Simulation summary

[hybrid DFT (HSE06)] diamond-cubic Ge, Bi_{Ge}–v_{Ge} complex, at the measured lattice, charge -2, spin 1/2, about Cs symmetry, nucleus: Ge with 4 Ge at 2.45 to 2.48 Å, 4.26 Å from the atom with the most spin, mean of 2 alike (remark: probably depends on the cell's size; sensitive to the k-mesh): net spin on the atom (in its Voronoi cell) = 0.032 electrons, net s spin on the atom (in its PAW sphere) = 0.002 electrons, net p spin on the atom (in its PAW sphere) = 0.018 electrons, net d spin on the atom (in its PAW sphere) = 0.001 electrons